Computed values

r²SCAN gives ordered Hf0.5Zr0.5Se0.5S2.5 (Pm) (remark: signs depend on the cell's orientation) a second-harmonic coefficient (d11) of -97.3 pm/V, a second-harmonic coefficient (d31) of 5.59 pm/V, a second-harmonic coefficient (d12) of -5.52 pm/V, a second-harmonic coefficient (d33) of -5.19 pm/V, a second-harmonic coefficient (d13) of 4.11 pm/V and a second-harmonic coefficient (d32) of -2.03 pm/V.

r²SCAN gives ZrS2 (P63mc) (remark: signs depend on the cell's orientation) a second-harmonic coefficient (d33) of -8.94 pm/V and a second-harmonic coefficient (d31) of 0.99 pm/V.

r²SCAN predicts that BaSrW2O8 (I-4m2) (remark: signs depend on the cell's orientation) has a second-harmonic coefficient (d31) of 0.09 pm/V.

r²SCAN predicts that TaAlO4 (Pnc2) (remark: signs depend on the cell's orientation) has a second-harmonic coefficient (d33) of -2.51 pm/V, a second-harmonic coefficient (d32) of 1.64 pm/V and a second-harmonic coefficient (d31) of -0.34 pm/V.

r²SCAN predicts that ordered In0.5Ga1.5O3 (Cm) (remark: signs depend on the cell's orientation) has a second-harmonic coefficient (d11) of -2.50 pm/V, a second-harmonic coefficient (d32) of -1.03 pm/V, a second-harmonic coefficient (d33) of 0.49 pm/V, a second-harmonic coefficient (d31) of -0.46 pm/V, a second-harmonic coefficient (d13) of 0.25 pm/V and a second-harmonic coefficient (d12) of -0.18 pm/V.

r²SCAN gives Sr4OI6 (P63mc) (remark: signs depend on the cell's orientation) a second-harmonic coefficient (d31) of 1.08 pm/V and a second-harmonic coefficient (d33) of -0.90 pm/V.

r²SCAN gives SnAg2BaSeS3 (P1) (remark: signs depend on the cell's orientation) a second-harmonic coefficient (d23) of -9.32 pm/V, a second-harmonic coefficient (d22) of 8.14 pm/V, a second-harmonic coefficient (d11) of 6.71 pm/V, a second-harmonic coefficient (d12) of -5.21 pm/V, a second-harmonic coefficient (d13) of -4.85 pm/V and a second-harmonic coefficient (d32) of 4.13 pm/V.

r²SCAN predicts that Be2MgSe3 (Cc) (remark: signs depend on the cell's orientation) has a second-harmonic coefficient (d33) of -3.31 pm/V, a second-harmonic coefficient (d11) of 3.19 pm/V, a second-harmonic coefficient (d12) of -2.94 pm/V, a second-harmonic coefficient (d32) of 2.17 pm/V, a second-harmonic coefficient (d31) of 2.14 pm/V and a second-harmonic coefficient (d13) of -0.22 pm/V.

r²SCAN predicts that Ga2SrO4 (P21) (remark: signs depend on the cell's orientation) has a second-harmonic coefficient (d23) of 0.64 pm/V, a second-harmonic coefficient (d22) of -0.45 pm/V, a second-harmonic coefficient (d14) of -0.21 pm/V and a second-harmonic coefficient (d16) of 0.09 pm/V.

r²SCAN gives MgSr2AsP (Cmc21) (remark: signs depend on the cell's orientation) a second-harmonic coefficient (d32) of -4.37 pm/V, a second-harmonic coefficient (d33) of 1.08 pm/V and a second-harmonic coefficient (d31) of -1.04 pm/V.

r²SCAN predicts that ordered Mg0.25Hg0.25Zn0.5Se (I-42m) (remark: signs depend on the cell's orientation) has a second-harmonic coefficient (d14) of 32.3 pm/V.

r²SCAN predicts that HfO2 (Pca21) (remark: signs depend on the cell's orientation) has a second-harmonic coefficient (d33) of 6.80 pm/V, a second-harmonic coefficient (d31) of -4.29 pm/V and a second-harmonic coefficient (d32) of -2.54 pm/V.